Calculations on Hf₄CN₃ in Pmmm (+2.4% uniaxial strain parallel to [001]) with DFT (PBE) (remark: doubtful) yield a strain energy per atom of 7.938 meV/atom. With HSE03, we obtain for TiSSe in P3m1 a theoretical band gap of 0.00 eV. With PBE+D3(BJ), we obtain for HfSTe in P6₃mc a calculated density of 7.440 g/cm3, an average nearest-neighbour interatomic distance of 2.662 Å, an a-axis length of 3.668 Å, a cell length c of 12.95 Å and an avg. NN distance at the Hf site (6 neighbors) of 2.724 Å. With PBE+D3(BJ), we obtain for Hf3ZrS6Se2 in Cm (+1.2% biaxial strain in the (100) plane) a longest Hf–X distance (X = first-shell neighbor) of 2.665 Å and a strain along the (100) plane normal of -0.462 %. Calculations on Pd₂Co₂GeSi₃ in Pm with PET-OMat-S (machine-learned potential) yield a softest optical mode frequency at q = 0 (negative if unstable) of 109.7 1/cm. With PET-OMat-S (machine-learned potential), we obtain for InGa5P3As3 in Cm (-1.5% biaxial strain in the (001) plane) a volume of 22.8 Å3/atom. With rev-vdW-DF2, we obtain for SnGeO₂ in Cm a hole effective mass m_h* harmonically averaged over directions of 1.093 m₀. With PBE+U, we obtain for BeZnS₂ in R3m (under biaxial strain of +2% in the (0001) plane) a theoretical direct band gap of 3.145 eV. Calculations on TaPtSe₄ in P2/m with DFT (r2SCAN) yield an electronic density of states near the Fermi level (within about 0.2 eV) of 0.511 states/eV per atom. With DFT (r2SCAN), we obtain for InGaPAs in I212121 a polycrystalline transverse sound velocity of 2.844 km/s and a θ_D from elastic constants of 325.8 K. Calculations on LaOs₃Pb₂ in P6/mmm (under an applied pressure of 3 GPa) with DFT (PBE) yield a theoretical band gap of 0.00 eV. With PBE0, we obtain for wurtzite AlN in P63mc a theoretical band gap of 6.27 eV. When it is measured, the band gap is 6.2 eV (adamantine, 300 K). With DFT (PBE), we obtain for LaYV₂O₆ in P4/mmm a net spin moment of 0.26 μ_B/atom. With DFT (PBE), we obtain for SiCO₄ in C222₁ an a-axis length of 6.339 Å, a lattice parameter b of 6.341 Å, a cell length c of 6.310 Å, a calculated density of 2.726 g/cm3, an average nearest-neighbour interatomic distance of 1.434 Å and a shortest center-to-vertex distance in the C coordination polyhedron of 1.389 Å. Calculations on T′-lanthanum copper oxide in I4/mmm with revTPSS (remark: doubtful: it includes the strain energy of another functional's geometry) yield a formation enthalpy of -2.63 eV atom⁻¹. With TPSS, we obtain for ScAl₃O₆ in Cm a formation enthalpy of -3.20 eV atom⁻¹.